Simulation summary

Within r2SCAN meta-GGA, the (110) surface of MgAl4O7 (C2/c) (ending in O over Al, from the bulk band edges) is found to have an electron affinity χ of 2.06 eV.
The (11-1) surface of Cu2Al2TeS3 (C2) (top layer CuAlTeS, then Al, from the bulk band edges) was studied in HSE06 hybrid DFT, where its electron affinity χ equals 3.68 eV.
Within r2SCAN+U+rVV10, the (001) surface of MnMoTeO6 (P21212) (ending in 2 O over Mo, from the bulk band edges) is found to have an electron affinity χ of 4.88 eV.
Within r2SCAN+rVV10, the (101) surface of C12H12F4O8Zn (P-1) (top layer H (out of HF), then H, half a plane of H2C2O2, F (out of HF) and H2CF, from the bulk band edges) is found to have an electron affinity χ of 2.43 eV.
Within HSE06 hybrid DFT, the (110) surface of Zn2SnGeN4 (Pmn2_1) (top layer GeN, then ZnN, from the bulk band edges) is found to have an electron affinity χ of 4.21 eV.
Within r2SCAN+U, the (100) surface of InVF4 (C2/c) (ending in half a plane of In over F, from the bulk band edges) is found to have an electron affinity χ of 3.80 eV.
The (010) surface of Ba2LaAlSe5 (Cmc2_1) (top layer Se, then Se, from the bulk band edges) was studied in r2SCAN+rVV10, where its electron affinity χ equals 4.41 eV.
Within r2SCAN meta-GGA, the (100) surface of SrCuSF (P4/nmm) (top layer SrCuSF, then SrCuSF, from the bulk band edges) is found to have an electron affinity χ of 1.51 eV.